Calculated properties

PET-OMAD-S+D3(BJ) (machine-learned potential) gives monoclinic TeSe₅ in C2 (33% unlike-species pairs, C2 ordering) a formation energy of 0.0 eV per atom.

PET-MAD-S 1.6 (machine-learned potential) gives Zr2NbMo2C5 in I4/mmm a formation energy of -0.5 eV per atom.

DFT (r2SCAN) predicts that Ag10Cu2Sn3Sb in Pm (-0.8% uniaxial strain along [010]) has a density of states within about 0.4 eV of the Fermi level of 0.244 states/eV per atom, an energy relative to the unstrained cell of 0.248 meV/atom and a uniaxial stress, positive in tension of -0.624 GPa.

DFT-PBEsol gives orthorhombic Ti₃HfO₈ in C222 (+4.5% equibiaxial strain in (010)) a longest distance from Ti to its first shell of neighbours of 2.040 Å and a strain normal to the (010) plane of -5.386 %.